Simulation summary

Q: What does LAK give for an As dopant on a Mg site in Al2MgO4 in No. 141 (site fraction 1/4)?
A: The net spin moment of the cell is 1 μB and the largest spin moment on one atom is 0.412 μB.

Task: estimate the r2SCAN+D3(BJ) result for Y substituting for Ti in 1T-TiSe2 in P-3m1 (1 in 9).
Answer: substitution energy -0.56 eV

Task: estimate the r²SCAN result for Pd2Ni2PtZr in No. 44.
Answer: formation energy -0.46 eV per atom

Task: estimate the rVV10 result for Pt3S4Te2 in No. 12.
Answer: density of states within about 0.4 eV of the Fermi level 0.288 states/eV per atom

Task: estimate the HISS result for Ir substituting for Ta in GdTaO4 in P2/c (1 in 4) (remark: doubtful).
Answer: calculated widest gap near the Fermi level 2.354 eV

Q: What does PBEsol give for a neutral Sb vacancy in Au2Pd5Sb in No. 12 (calculated in a cell of 32 atoms) (remark: doubtful: the average over energy may be far from the value at the Fermi level itself, and can even change the other way)?
A: The density of states within about 0.4 eV of the Fermi level is 0.694 states/eV per atom.

Task: estimate the r²SCAN result for the (10-10) surface of CaIrSn in P-62m (12.4 Å film) (remark: doubtful).
Answer: density of states within about 0.2 eV of the Fermi level 0.428 states/eV per atom

Q: What does PBEsol give for Sn3Ag8 in No. 12?
A: The density of states within about 0.4 eV of the Fermi level is 0.306 states/eV per atom, the shear modulus (Hill average) is 21.74 GPa, the Young's modulus (Hill average) is 60.66 GPa, the Poisson's ratio (Hill average) is 0.395, the longitudinal speed of sound in a polycrystal is 3.548 km/s and the transverse speed of sound in a polycrystal is 1.477 km/s.

Task: estimate the HSE12s result for PtRu (10-11) in No. 166 (9.3 Å slab).
Answer: work function 5.26 eV

Q: What does r²SCAN give for the (001) surface of Si3C in Cmcm (5.0 Å film)?
A: The work function is 4.84 eV.

Q: What does PBEsol+SOC give for VFrTe2 (001) in No. 15 (5.6 Å slab)?
A: The ionization energy is 4.36 eV.

Task: estimate the r²SCAN result for a Mg dopant on a Ti site (site 1 of 3) in Pt4Ti3ZrSi4 in No. 6 (site fraction 1/6).
Answer: density of states within about 0.4 eV of the Fermi level 0.423 states/eV per atom

Q: What does PBEsol give for a (100)-oriented slab of Al2Y4O (slab thickness of about 11 Å, indexed in the ordered cell, Y atoms nearest the surface replaced with Er)?
A: The density of states within about 0.2 eV of the Fermi level is 1.478 states/eV per atom, the spin polarisation near the Fermi level is -54.31 % and the largest spin moment on one atom is 2.404 μB.

Task: estimate the PBEsol result for a Cu dopant on a vanadium site in V2Mg3O8 in No. 64 (site fraction 1/4).
Answer: substitution energy 10.92 eV

Task: estimate the r²SCAN result for AgPt5Mg6 (001) in No. 10 (6.8 Å slab).
Answer: work function 4.25 eV

Task: estimate the rev-vdW-DF2 result for an As dopant on a Ge site (site 7 of 7) in Ni3Pt5Ge7Si in No. 6 (site fraction 1/21).
Answer: density of states within about 0.4 eV of the Fermi level 0.332 states/eV per atom

Q: What does SevenNet-l3i5 (machine-learned potential) give for Ru5Nb3Ti2 in No. 12 (remark: without LO-TO splitting)?
A: The highest zone-center phonon is 196 cm⁻¹.

Q: What does HSE06 give for a (001)-oriented slab of InZn2La (slab thickness of about 8 Å, indexed in the ordered cell, In atoms nearest the surface replaced with Cd)?
A: The density of states within about 0.2 eV of the Fermi level is 0.528 states/eV per atom.

Task: estimate the r2SCAN+D4 result for neutral antisite S on the Te sublattice in a sheet of Bi2STeI2 (36-atom supercell, elemental reference states) (remark: doubtful: it includes the strain energy of another functional's geometry).
Answer: formation energy -0.40 eV

Task: estimate the r²SCAN result for a neutral Ti vacancy (15-fold site) in Ga3Nb3Ti7Sb3 in No. 189 (32-atom supercell, elemental reference states).
Answer: formation energy 1.63 eV

Task: estimate the r²SCAN result for In substituting for Cd (next to 4 Se) in Cd3Zn2Se2Te3 in Cm (1 in 9) (remark: doubtful).
Answer: substitution energy 1.00 eV

Task: estimate the r2SCAN+rVV10 result for WMo3Se4Te4 in Pmm2.
Answer: lattice constant a 3.428 Å, lattice constant b 13.78 Å and lattice constant c 5.913 Å

Task: estimate the HSE06 result for a neutral Al vacancy (site 3 of 5) in Al7InN8 in No. 8 (calculated in a cell of 32 atoms).
Answer: calculated widest gap near the Fermi level 1.381 eV, calculated gap between filled and empty levels 1.371 eV, net spin moment of the cell 3 μB and largest spin moment on one atom 0.647 μB

Q: What does r²SCAN give for a neutral W-on-Mo antisite (next to 12 Al) in WMo3Cu2Al10 in Cmmm (32-atom cell, from the pure elements)?
A: The formation energy is 0.59 eV.

Task: estimate the PBEsol result for a neutral Cu vacancy (11-fold site) in Al3Cu2Ti in No. 6 (24-atom supercell, elemental reference states).
Answer: formation energy 1.54 eV

Task: estimate the MACE-MPA-0 (machine-learned potential) result for a Co dopant on a Pt site (next to 1 Mn and 11 Pt) in Pt8Mn in No. 139 (site fraction 1/24).
Answer: substitution energy 0.09 eV

Task: estimate the HSE06 result for Mn2Hf3S8 in C2/m.
Answer: largest spin moment on one atom 4.498 μB

In experiments on undoped Ga2O3 (α, corundum, R-3c), the band gap is 5.1 eV.
Task: estimate the HSE06 result for Nb substituting for Ga in α-Ga2O3 in R-3c (1 in 16).
Answer: calculated widest gap near the Fermi level 4.047 eV, calculated gap between filled and empty levels 0.528 eV, net spin moment of the cell 2 μB and largest spin moment on one atom 1.520 μB

Q: What does LDA give for an Ag dopant on a Cd site in Cd2MgO3 in No. 36 (site fraction 1/12)?
A: The net spin moment of the cell is 1 μB and the largest spin moment on one atom is 0.347 μB.

Q: What does r²SCAN give for a Ti dopant on a Np site in NpH2 in No. 225 (site fraction 1/8) (remark: not the ground state; doubtful: the cells may be in different spin or electronic states, so their differences needn't come from the stated change)?
A: The substitution energy is -0.53 eV.

Q: What does r2SCAN+D3(BJ)-ATM give for Cd2NaCsSb2 (11-20) in No. 164 (4.8 Å slab)?
A: The electron affinity is 2.57 eV.

Task: estimate the HSE06 result for neutral antisite Sb on the Rh sublattice (11-fold site) in Rh6SrSbAs3 in No. 187 (calculated in a cell of 33 atoms).
Answer: density of states within about 0.4 eV of the Fermi level 0.381 states/eV per atom